Calculated properties

With DFT-r2SCAN, we obtain for V2Co2Pt (P4/mbm) a plasma frequency of 2.32 eV, a rms Fermi velocity of 2.65 ×10⁵ m/s, a resistivity times mean free path of 27.8 ×10⁻¹⁶ Ω m², a lowest plasma frequency of 1.96 eV, a highest plasma frequency of 2.92 eV and a resistivity times mean free path along best axis of 18.1 ×10⁻¹⁶ Ω m². With r²SCAN+U, we obtain for EuPuF6 (R-3m) a plasma frequency of 0.48 eV, a rms Fermi velocity of 0.42 ×10⁵ m/s, a resistivity times mean free path of 92.3 ×10⁻¹⁶ Ω m², a lowest plasma frequency of 0.48 eV, a highest plasma frequency of 0.50 eV and a resistivity times mean free path along best axis of 87.8 ×10⁻¹⁶ Ω m².